Calculated properties

Compound; Symmetry; Case; Functional; Result
LaYSbBi; R3m; Zr atom occupying a La lattice site, 14.3% Zr-doped; BEEF-vdW; near-Fermi-level density of states (DOS, window half-width ≈ 0.4 eV) 0.230 states/eV per atom
AgCu19; P-1; neutral vacant Cu site (site 3 of 10), 40 atoms/cell; DFT-HSE06; near-Fermi-level density of states (DOS, window half-width ≈ 0.4 eV) 0.224 states/eV per atom
Ti4AlGeC2; P-6m2; neutral vacant Ge site, 32 atoms/cell; r2SCAN+rVV10; near-Fermi-level density of states (DOS, window half-width ≈ 0.4 eV) 0.465 states/eV per atom
Pd2AuSn; P4/mmm; Ga substituting for Sn, 1 in 8; DFT-r2SCAN; near-Fermi-level density of states (DOS, window half-width ≈ 0.4 eV) 0.451 states/eV per atom
SrZn3; C2/m; -; DFT-HSE06; near-Fermi-level density of states (DOS, window half-width ≈ 0.4 eV) 0.422 states/eV per atom
ScMnGe; P4/nmm; -; DFT-r2SCAN; "near-Fermi-level density of states (DOS, window half-width ≈ 0.4 eV) 0.522 states/eV per atom; spin polarization P close to the Fermi level -28.91 %; highest spin magnetic moment among all atomic sites 3.889 Bohr magnetons"
Ti5Se2S2; C2/m; -; TM; near-Fermi-level density of states (DOS, window half-width ≈ 0.4 eV) 0.739 states/eV per atom
Si5C7; Pmm2; neutral Si on the C site (site 6 of 7), 48 atoms/cell; DFT-PBEsol; near-Fermi-level density of states (DOS, window half-width ≈ 0.4 eV) 0.119 states/eV per atom